Simulation summary

W2MoSi6 in C222, (001) surface, 6.6 Å film
functional: PBEsol
mean distance to the nearest neighbour: 2.522 Å
distance between the film's outermost nuclei: 4.517 Å
shortest distance between two atoms: 2.440 Å